compound, symmetry, case, method, remark, maximum zone-center phonon frequency (no LO-TO splitting) [cm^-1]
ScRhAu2, P4/mmm, "+3% [110] uniaxial strain, lateral dimensions fixed", DFT-HSE06, without LO-TO splitting, 210
Ti2CuGe, P4/mmm, "(001) plane strained biaxially by +1%, remaining dimensions unchanged", DFT-PBEsol, without LO-TO splitting, 317
Ga4NP2As, I-42m, [110]–[001] shear strain: +5.4%, GFN1-xTB (tight binding), without LO-TO splitting, 375
Sr5Sb2OTe, P4/mmm, -, DFT-HSE06, without LO-TO splitting, 311